Computed values

monoclinic Tl2C2O5 [C2]
functional: DFT-r2SCAN
net magnetic moment μ: 0.00 μB per atom

cubic Cu4TiS4 (copper titanium sulfide) [P-43m]
functional: DD-r2SCANH with spin-orbit coupling
theoretical energy gap: 2.32 eV